Calculated properties

1. Zn₃Rh₃O₈ (space group R3̄m): DFT (r2SCAN) d(log moment)/d(log volume) 0.36, bulk modulus of elasticity 189 GPa
2. Ba₂InPaO₆ (space group Fm3̄m): hybrid DFT (HSE06) calculated Eg (direct) 5.23 eV, calculated fundamental gap including spin–orbit effects 4.89 eV, calculated lowest direct bandgap including spin-orbit interaction 4.89 eV
3. C₆H₁₁N₂O₄P (space group P1̄): r2SCAN+rVV10 shifted to the HSE06 gap long-wavelength limit of the optical refractive index n∞ 1.68, ε∞ 2.82, real part of the complex refractive index at 589 nm 1.71, double refraction at long wavelengths 0.246, birefringence Δn at 589 nm 0.278, νd 30
4. Y₆Zn₅In (space group Immm): DFT (r2SCAN) lightness (L*) 77, a* coordinate in CIELAB color space 0.00, color parameter b* 0.00, CIELAB chroma C* 0.00